Calculated properties

compound	space group	method	remark	energy of mixing from Mg2CdZnS2O2 and Mg2CdZnTe2O2 in the Pm structure [meV/atom]
ZnCdMg2TeSO2	Pm	WC	doubtful: it includes the strain energy of another functional's geometry	58.20